Computed values

We ran DFT (r2SCAN) on an interface-adjacent O vacancy for o-Hf₀.₅Zr₀.₅O₂(100) on a-SiO₂ (within a-SiO₂, 3.0 Å beyond interface 1, first shell of 2 Si) (remark: one site in one model; the same calculation in HSE06 missed its lab check) and found that its transition level above valence band of orthorhombic Hf0.5Zr0.5O2 (+2/0) is 1.55 eV.